DFT results

Q: What does DFT-r2SCAN give for Al3Au3Ni2(1 1 0) (P4mm, #99) (t_film = 11.5 Å)?
A: The specific surface energy is 0.98 J/m^2.

Task: estimate the DFT-PBEsol result for ZrHf2C3(0 1 0) (Immm, #71) (t_film = 9.3 Å).
Answer: specific surface energy 1.95 J/m^2

Task: estimate the DFT-r2SCAN result for hexagonal Gd2O3(0001) (P-3m1, #164) (t_film = 5.8 Å) (remark: doubtful: it includes the strain energy of another functional's geometry).
Answer: specific surface energy 0.88 J/m^2

Task: estimate the DFT-PBEsol result for Sn4GeSeTe4(11-20) (R3m, #160) (t_film = 6.5 Å).
Answer: specific surface energy 0.42 J/m^2

Task: estimate the PET-OMAD-S (machine-learned potential) result for HgCdAsI(11-20) (R3m, #160) (t_film = 6.9 Å).
Answer: specific surface energy 0.19 J/m^2

Q: What does PET-OMat-S (machine-learned potential) give for SnCuMn2(1 0 0) (Ama2, #40) (t_film = 6.4 Å)?
A: The specific surface energy is 1.01 J/m^2.

Task: estimate the DFT-PBE result for SnAuY(10-10) (P63mc, #186) (t_film = 8.2 Å).
Answer: specific surface energy 1.21 J/m^2

Q: What does DFT-PBEsol give for the (100) surface of Si2CN4 (Aea2) (11.0 Å film)?
A: The specific surface energy is 1.30 J/m^2.

Task: estimate the DFT-PBE result for RuMgN2(11-20) (R3m, #160) (t_film = 4.9 Å).
Answer: specific surface energy 0.71 J/m^2

Task: estimate the PET-OMat-S (machine-learned potential) result for the (100) surface of Ta2AsP (Imm2) (6.7 Å film).
Answer: specific surface energy 2.29 J/m^2

Task: estimate the DFT-PBE result for ordered W0.5Mo0.5(1 0 0) (Cmmm, #65) (t_film = 9.5 Å).
Answer: specific surface energy 3.60 J/m^2

Q: What does PET-OMat-S (machine-learned potential) give for the (11-20) surface of PbSnSeTe (R3m) (4.4 Å film)?
A: The specific surface energy is 0.15 J/m^2.